According to r²SCAN+rVV10, tetragonal Cs₄GeSe₄ (P4₂/nmc, no. 137) has an E_hull of 16 meV atom⁻¹, a cohesion energy of 3.21 eV per atom and a ρ of 4.25 g cm⁻³.
According to r2SCAN meta-GGA, tetragonal La₂IrZn₃Ga₄ (P4̄m2, no. 115) has a n(La 5d) per atom summed over filled states of 2.3, a La 5d-band center vs. E_F (occupied states) of -2.36 eV, a n(La 4f) per atom summed over filled states of 0.2, a La 4f-band center vs. E_F (occupied states) of -1.65 eV, a n(Ir 5d) per atom summed over filled states of 8.1 and an Ir 5d-band center vs. E_F (occupied states) of -2.48 eV.
According to r2SCAN meta-GGA, La4AlSi3 (Pmm2) (remark: metallic, and in good metals electrons carry most of the heat) has a Pugh's ratio B/G of 1.54, a longitudinal sound velocity v_L of 4.77 km s⁻¹, a speed of sound (transverse waves) of 2.81 km s⁻¹, an average speed of sound of 3.11 km s⁻¹, a Debye characteristic temperature of 310 K and a κ_min of 0.64 W m-1 K-1.
According to r2SCAN meta-GGA, tetragonal CrNi₂Ir (P4/mmm, no. 123) has an enthalpy of formation of -0.07 eV per atom.
At the r²SCAN shifted to the HSE06 gap level, monoclinic KCe(CO₃)(PO₄) (P2₁, no. 4) shows a zero-frequency electronic refractive index of 1.81, an electronic dielectric constant of 3.29, an index of refraction n for 589 nm light of 1.91, a long-wavelength refractive-index anisotropy of 0.206, a Δn at 589 nm of 0.273 and an Abbe number (ν_d) of 9.3.
At the r²SCAN shifted to the HSE06 gap level, orthorhombic RaGe₆N₈ (Imm2, no. 44) shows a zero-frequency electronic refractive index of 2.19, an electronic dielectric constant of 4.81, an index of refraction n for 589 nm light of 2.26, a long-wavelength refractive-index anisotropy of 0.049, a Δn at 589 nm of 0.062 and an Abbe number (ν_d) of 27.
At the r2SCAN meta-GGA level, the 121Sb Mössbauer spectrum of orthorhombic Ac₂CuSbS₅ (Cmc2₁, no. 36) shows an isomeric shift of Sb referred to InSb of -8.17 mm/s, an eQV_zz(Sb) of 5.58 mm/s, an EFG V_zz (Sb) of -12.7 ×10²¹ V/m² and an asymmetry parameter η of the Sb EFG tensor of 0.28.
According to r2SCAN meta-GGA, CaCu2O4 (I41/amd) (remark: elastically unstable) has an elastic tensor component C11 of 159 GPa, an elastic tensor component C12 of 8.5 GPa, an elastic tensor component C13 of 15.0 GPa, an elastic tensor component C33 of 46.1 GPa, an elastic tensor component C44 of -0.1 GPa and an elastic tensor component C66 of -26.6 GPa.
At the r2SCAN meta-GGA level, Sr8InGa2 (C2/m) shows an enthalpy of formation of -0.30 eV per atom.
According to r2SCAN meta-GGA, monoclinic Ca₃Pd₄Ga₇ (C2/m, no. 12) has a R(450 nm) of 62 %, a R(550 nm) of 67 %, a R(633 nm) of 67 % and a R(650 nm) of 66 %.
According to r2SCAN meta-GGA, tetragonal YTiGa (P4/nmm, no. 129) has a volume-normalised absorption cross-section of a small spherical particle in water over 400–700 nm of 18 μm²/μm³ and a volume-normalised absorption cross-section of a small spherical particle in water over 700–1350 nm of 5.4 μm²/μm³.
At the HSE06 hybrid DFT level, monoclinic MgVSiO₅ (Cc, no. 9) shows a calculated minimum direct energy gap of 2.93 eV.
According to r2SCAN meta-GGA, tetragonal MnRh₅Pd₂ (I4/mmm, no. 139) has a size of the Pd NMR quadrupolar coupling C_Q of 12.0 MHz and a maximum palladium nuclear quadrupole resonance (NQR) frequency of 3.24 MHz.
At the r²SCAN+rVV10 level, monoclinic RbMg₂In₂Cl₇ (C2/m, no. 12) shows an average volume per atom of 26.2 Å^3/atom.
According to r2SCAN meta-GGA, hexagonal MoRuP₂ (P6₃/mmc, no. 194) has an avg. Im ε_inter for λ from 800 to 2500 nm of 33.
At the r²SCAN+rVV10 level, monoclinic C₃H₄N₂OS (P2₁/c, no. 14) shows an energy separation between the two highest valence bands of 0.00 eV.